reaction Ir(EtCp)(chd)* → Ir(EtCp)* + chd* on Ir(100), chd: 1,3-cyclohexadiene by harmonic transition-state theory on r2SCAN+rVV10//rev-vdW-DF2 (remark: the same calculation in rev-vdW-DF2 missed its lab check on barriers; a much lower path may exist; DFT didn't follow the whole path) → base-10 logarithm of the per-site reverse rate constant in s⁻¹ at 300 °C and unit coverages -49.7, log10 of the reactive uptake coefficient per gas-surface collision at T = 300 °C -10.5